r2SCAN+rVV10 predicts that Ag_5 cluster adsorbed on Pt(111) (unreacted with the surface) (remark: this method missed its lab check; the program warned about an electronic state) has an energy of the heaped or upright form less the flat-lying form of 0.73 eV.
r²SCAN gives an H atom (neighbours Zn at 1.68 Å (which has 2 O), In at 1.90 Å (4 O); nearest O at 2.78 and 2.80 Å) at an O vacancy holding one H (charge 0; as H on metal; the missing O was bonded to 1 In and 2 Zn; nearest metals Zn at 1.9 Å, In at 2.4 Å, Zn at 2.9 Å, Ga at 3.1 Å and Ga at 3.4 Å) in low-density amorphous InGaZnO4 (5.24 g/cm³) (remark: not checked against measurements; a learned potential made the glass; the structure isn't a minimum in HSE06; this form is never the stable one in HSE06) an isotropic hyperfine constant A_iso of ¹H of 48 MHz, a principal ¹H hyperfine coupling constant of least magnitude of 43.3 MHz, a ¹H hyperfine interaction along the principal axis of second-strongest coupling of 45.2 MHz and a ¹H A-tensor principal value (largest by absolute value) of 55.4 MHz.
harmonic transition-state theory on r2SCAN+rVV10//rev-vdW-DF2 gives the reaction CH3CH(CH3)NC(CH3)NC(CH2)CH3* + O* → CH3CH(CH3)NC(CH3)NC(CH2)CH2* + OH* on Cu(111) (remark: the same calculation in rev-vdW-DF2 missed its lab check on barriers) a log₁₀(k_1/s⁻¹), forward step, per site with θ = 1 for each adsorbed reactant, T = 200 °C of 8.8, a log₁₀(k_1/s⁻¹), forward step, per site with θ = 1 for each adsorbed reactant, T = 300 °C of 9.4, a log₁₀(k_1/s⁻¹), forward step, per site with θ = 1 for each adsorbed reactant, T = 400 °C of 9.8 and a 300 °C reverse rate constant per site at unit coverages, log10(k/s⁻¹) of 5.9.
r2SCAN+rVV10 predicts that O3 adsorbed on an amorphous Al2O3 surface carrying 7.2 F per nm² (coverage 0.90 per nm², intact) (remark: the gap nearly closes, so it's sensitive to the cell and method; one small patch, and a learned potential made the glass; the surface is metastable, as it has a lower form) has a shortest interfacial O-Al bond, adsorbate O to substrate Al of 2.06 Å and a largest-magnitude change in O-O bond length on adsorption (signed) of 0.038 Å.
HSE predicts that As on Si's site next to a vacancy of C in 4H-SiC (space group P63mc) (4H polytype, charge 0, spin 1/2, on the hexagonal site of Si and the quasi-cubic site of C, about Cs symmetry, nucleus: Si with 4 C at 1.88 to 1.90 Å, 3.06 Å from the atom with the most spin, mean of 2 alike) has an integrated spin magnetization in the atom's Voronoi volume of 0.018 electrons, a s-orbital spin population in the atom's PAW sphere of 0.003 electrons, a p-orbital spin population in the atom's PAW sphere of 0.007 electrons and an integrated d spin density inside the atomic PAW sphere of 0.002 electrons.
harmonic transition-state theory on optB88-vdW//rev-vdW-DF2 predicts that loss of one Cl atom from adsorbed SiCl3F to the surface, forming SiCl2F* and Cl*, on Si-terminated TiSi2 (C54) (111) (remark: the same calculation in rev-vdW-DF2 missed its lab check on barriers) has a log10 of the forward rate constant in s⁻¹ at 200 °C of 4.4, a log10 of the forward rate constant in s⁻¹ at 300 °C of 5.8, a log10 of the forward rate constant in s⁻¹ at 400 °C of 6.8, a 300 °C reverse rate constant per site at unit coverages, log10(k/s⁻¹) of 1.0 and a log10 of the reaction probability per gas-surface collision at 300 °C of -6.5.
r2SCAN + Landauer transport predicts that the Σ9 (552)/(-1-12)[1-10] asymmetric tilt grain boundary in bcc Nb (remark: this method missed its lab check) has a resistance–area product (RA) of 0.559 fΩ m², a 1 − T̄ for electrons incident from the (552) grain (T̄ = mean transmission probability) of 50.9 %, a 1 − T̄ for electrons incident from the (-1-12) grain (T̄ = mean transmission probability) of 51.4 % and a Landauer G/A of 0.9152 ×10¹⁵ S/m².
LAK on r2SCAN geometries gives Sb-doped SnO2 (P42/mnm, 2.08% of Sn sites substituted, 5.7×10²⁰ cm⁻³) (periodic array of neutral dopants, at the undoped r2SCAN lattice, no spin-orbit coupling) (remark: the same calculation in HSE06 missed its lab check) a rigid-band blue shift of the absorption edge of the undoped host at the same electron density of 0.990 eV, an optical effective mass for the same electron doping modeled by a rigid Fermi-level shift in the undoped host of 0.350 m_e and an unscreened plasma energy of the undoped host in the rigid-band approximation at the same electron concentration of 1.50 eV.
GGA-PBEsol predicts that Hf0.5Zr0.5O2:Gd,F (Pbcn, Gd cation fraction 6.25%, F anion fraction 3.12%) (stress-free, one quasi-random Hf15Zr15Gd2O62F2 cell) (remark: not checked against measurements) has a pseudocubic lattice parameter, shortest axis of 4.995 Å, an intermediate pseudocubic lattice parameter of 5.207 Å and a longest edge of the pseudocubic cell of 5.689 Å.
r²SCAN gives Al0.75Sc0.25N (wurtzite), Zn content 8.33% and Zr content 8.33% of cation sites (stress-free, one quasi-random Al28Sc12Zr4Zn4N48 cell) (remark: the same calculation in r2SCAN+rVV10 missed its lab check) an ε_∞,⊥ of 5.25 and an electronic dielectric constant along [0001] of 5.53.
RPBE on r2SCAN+rVV10 geometries predicts that single Ta atom on unsupported 1H-phase MoSe2 monolayer with a pore left by removing one Mo and its full shell of six Se (remark: not checked against measurements; the empty opening is metastable; leaving the opening costs more) has a through-sheet diffusion barrier from where the atom lands of 0.94 eV.
B3LYP-D4/C-PCM predicts that the second transition state in the aqueous cleavage of the Sn-O bond of Sn(OH)3-OSn(OH)3 (a cluster model of SnO2) by two HF (3 further explicit waters, etchant at 1 mol/L, its parts already together, a path on which the metal first binds the new group; at this point: Sn-F forms and H transfer) has a distance between the central Sn and the leaving O of 2.128 Å, an imaginary frequency magnitude of 64 cm^-1, a forming Sn–F bond distance of 3.023 Å and an attack angle relative to the bond to the leaving group of 73 °.
HSE06 on r2SCAN geometries predicts that a Ga atom (neighbours O at 1.79, 1.86 and 1.87 Å; H at 1.61 Å; nearest metal In at 2.99 Å; 1.61 Å from the defect) at an O vacancy holding two H (charge +2; as one H on metal and a hydroxyl; the missing O was bonded to 1 In and 2 Ga; nearest metals In at 1.8 Å, Ga at 1.8 Å, Ga at 2.7 Å, Ga at 2.9 Å and Ga at 3.5 Å) in a-In-Ga-O (cation ratio In:Ga = 3:1) (remark: such values missed their lab check; a learned potential made the glass) has a gallium-71 quadrupolar coupling C_Q of -16.7 MHz and an EFG tensor asymmetry of 0.43.
B2GP-PLYP-D3(BJ)//ωB97X-D3(BJ) gives the gas-phase dissociation RuH3 → RuH2 + H (remark: not checked against measurements) a bond dissociation energy (BDE) at 0 K of 2.45 eV.
HSE06 on r2SCAN+rVV10 geometries predicts that oxygen-deficient tetragonal Hf0.5Zr0.5O2 (P42/nmc), 1.56% of O sites vacant with no charge compensation (stress-free, one quasi-random Hf16Zr16O63 cell) (remark: not checked against measurements) has an offset of the highest occupied level from that of the polar Pca2_1 phase, aligned at the anions of 0.22 eV and a ΔE_CBM vs polar Pca21 phase (anion alignment) of 0.08 eV.
rev-vdW-DF2//r2SCAN+rVV10 predicts that the reaction Ru(EtCp)2 → Ru(EtCp)* + EtCp* (Ru(EtCp)2 = bis(ethylcyclopentadienyl)ruthenium) at a full inhibitor layer of butanal (bound by butanal → C4H7O* + ½ H2; 6.1 per nm²), less one molecule per cell, on clean Co(0001) (1.47 nm² cell) (remark: not checked against measurements; from a constrained structure, not a true saddle; the inhibitors move aside, over an unknown barrier; the reference layer relaxed to a lower form) has an E_TS relative to the separated reactants of 6.97 eV, a ΔE‡ (from the adsorbed state) of 7.38 eV and a change in transition-state energy due to the inhibitor (inhibited − uninhibited, most favorable site on each) of 7.35 eV.
r2SCAN on HSE06 geometries predicts that La on Zr's site in HfZrO4 (space group Pc) (polar orthorhombic phase, Hf and Zr in alternate (001) planes, charge +2, spin 3/2, about C1 symmetry, nucleus: O with 1 Hf at 2.09 Å, 1 O at 2.09 Å, 1 Zr at 2.14 Å and 1 La at 2.32 Å, 5.2 Å from the atom with the most spin) (remark: a lower, rearranged state exists; the ground state is unsure; the defect's images may have set the spin's place) has a C_Q(¹⁷O) of -8.06 MHz and an integrated spin magnetization in the atom's Voronoi volume of 0.495 electrons.
LAK on r2SCAN geometries gives an O atom (bonded to 3 Ga; 3.56 Å from the defect) at an O vacancy holding two H (charge +2; as one H on metal and a hydroxyl; the missing O was bonded to 3 Ga; nearest metals Ga at 1.8 Å, Ga at 1.9 Å, Ga at 2.2 Å, Ga at 2.8 Å and Ga at 2.9 Å) in Ga2O3 in the amorphous phase (remark: such values missed their lab check; a learned potential made the glass) an oxygen-17 quadrupolar coupling C_Q of 5.60 MHz.
rev-vdW-DF2 on r2SCAN+rVV10 geometries predicts that one Co atom on an ideal, vacancy-free GaS ML membrane (freestanding) (remark: not checked against measurements; a trap on the path costs more to leave) has a through-sheet diffusion barrier from where the atom lands of 0.34 eV.
r2SCAN+rVV10 gives the reaction Hf(NMe2)4 → Hf(NMe2)3* + NMe2* (Hf(NMe2)4 = tetrakis(dimethylamido)hafnium) at a full inhibitor layer of butanethiol (bound by BuSH → C4H9* + S* + ½ H2; 2.7 per nm²), less one molecule per cell, on bare W(110) (1.48 nm² cell) (remark: not checked against measurements) an E_TS relative to the separated reactants of -0.64 eV, a ΔE‡ (from the adsorbed state) of 0.52 eV, a change in transition-state energy due to the inhibitor (inhibited − uninhibited, most favorable site on each) of 2.94 eV and a final-state energy with products adsorbed, relative to reactants at infinite separation of -1.50 eV.
PBE0-D3(BJ)/SMD//B3LYP-D4 with 12 explicit outer waters gives the aqueous equilibrium [MoO2(OH)2(H2O)] + C4H6O5 ⇌ [MoO2(C4H4O5)(H2O)2] + H2O (ligand, in any protonation state: L-malate) (remark: not checked against measurements, and ωB97M-V/SMD's mean absolute error on binding constants is 1.8 log units) a log K at 25 °C of 4.1.
rev-vdW-DF2 gives Cl2 adsorbed on the clean Ta(110) surface (coverage 0.81 per nm², reacted: split into 2 × Cl (on Ta), 1 Cl-Cl bond opened) (remark: the same calculation in r2SCAN+rVV10 missed its lab check) a reactive adsorption energy relative to the gas-phase molecule (negative = exothermic) of -6.66 eV.
B2GP-PLYP-D3(BJ)//ωB97X-D3(BJ) predicts that the dissociation of gaseous WCl(OH) into WCl and OH (remark: not checked against measurements; a ground state's spin is unsure) has a bond dissociation energy (BDE) at 0 K of 5.27 eV.
r²SCAN gives 3C-SiC (F-43m) with Sn on 1.56% of the Si sites (7.6×10²⁰ cm⁻³) (periodic array of neutral dopants, at the undoped r2SCAN lattice, site symmetry -43m) (remark: not checked against measurements) an average Sn nearest-neighbor distance of 2.084 Å, a displacement of the Sn atom from its ideal lattice site of 0.00 Å and an avg. NN bond length of the replaced host atom (undoped) of 1.887 Å.